{"formula": "tetragonal Sc₄InN₅", "sg": "I4/mmm", "xc": "DFT-PBEsol", "remark": "without LO-TO splitting", "highest phonon wavenumber at q = 0 (without LO–TO splitting) [cm-1]": 630}
{"formula": "cubic Ca₃CTe", "sg": "Pm3̄m", "case": "Bi at the Te position (BiTe), 1 in 7", "xc": "DFT-PBE", "a-axis lattice constant [Å]": 5.029, "avg. dopant–NN distance (12 neighbors) [Å]": 3.519, "per-atom volume change ΔV/V0 [%]": -0.252}
{"formula": "PtPb", "case": "(10-10) film, about 11 Å thick, with Sn for the outermost Pb", "xc": "DFT-PBE", "electron work function [eV]": 4.3}
{"formula": "orthorhombic Zr₂Ti₂NbN₅", "sg": "Immm", "xc": "PET-OMAD-S (machine-learned potential)", "remark": "without LO-TO splitting", "highest phonon wavenumber at q = 0 (without LO–TO splitting) [cm-1]": 600}